With EAM (force field), we obtain for a (0001) slab of chi-Co$_{3}$W (8.1 Å film) a γ$_{surf}$ of 1.80 J m-2. With r2SCAN, we obtain for a (0 0 1) slab of CrTi$_{2}$N$_{3}$ in Immm (8.8 Å film) a γ$_{surf}$ of 2.81 J m-2. With PET-MAD-S 1.6 (machine-learned potential), we obtain for a (11$\bar{2}$0) slab of SnPb$_{4}$Te$_{5}$ in R$\bar{3}$m (6.8 Å film) a γ$_{surf}$ of 0.50 J m-2. With SevenNet-l3i5 (machine-learned potential), we obtain for the (001) surface of C49 TiSi2 in Cmcm (3.6 Å film) a γ$_{surf}$ of 1.84 J m-2. Calculations on the (11-20) surface of LiNbO2 in P63/mmc (7.3 Å film) with LDA (remark: doubtful: it includes the strain energy of another functional's geometry) yield a γ$_{surf}$ of 2.56 J m-2. With PBE, we obtain for a (0 0 1) slab of fcc Pd (21.3 Å film) (remark: doubtful: it includes the strain energy of another functional's geometry) a γ$_{surf}$ of 1.48 J m-2. In experiments on Pd (fcc, Fm-3m), the mean surface energy is 2.1 J/m². With PBE, we obtain for a (11$\bar{2}$0) slab of WN$_{2}$ in P6$_{3}$/mmc (5.9 Å film) a γ$_{surf}$ of 3.25 J m-2. Calculations on a (1 0 0) slab of Ni$_{2}$CoSi$_{6}$ in Immm (7.6 Å film) with r2SCAN yield a γ$_{surf}$ of 1.58 J m-2. Calculations on a (10$\bar{1}$0) slab of FeNi in R$\bar{3}$m (5.7 Å film) with PBEsol yield a γ$_{surf}$ of 2.67 J m-2. Calculations on the (110) surface of L10 MnGa in P4/mmm (5.6 Å film) with LDA yield a γ$_{surf}$ of 1.92 J m-2. Calculations on the (10-10) surface of wurtzite ZnO in P63mc (8.4 Å film) with MACE-MPA-0 (machine-learned potential) yield a γ$_{surf}$ of 0.88 J m-2. With PBEsol, we obtain for the (100) surface of alpha-As2Te3 in C2/m (20.9 Å film) (remark: doubtful: it includes the strain energy of another functional's geometry) a γ$_{surf}$ of 0.12 J m-2. Calculations on a (11$\bar{2}$0) slab of ordered Sn$_{2.5}$Ge$_{0.5}$C$_{2}$ in R3m (3.7 Å film) with LDA (remark: doubtful: it includes the strain energy of another functional's geometry) yield a γ$_{surf}$ of 0.98 J m-2. With r2SCAN, we obtain for a (1 1 1) slab of Ru in Fm$\bar{3}$m (4.4 Å film) a γ$_{surf}$ of 2.38 J m-2. With PBE, we obtain for the (010) surface of NbTiGe2 in Cmmm (7.2 Å film) a γ$_{surf}$ of 1.10 J m-2. With PBEsol, we obtain for a (1 1 0) slab of Re$_{2}$W$_{5}$ in C2/m (12.9 Å film) a γ$_{surf}$ of 3.69 J m-2.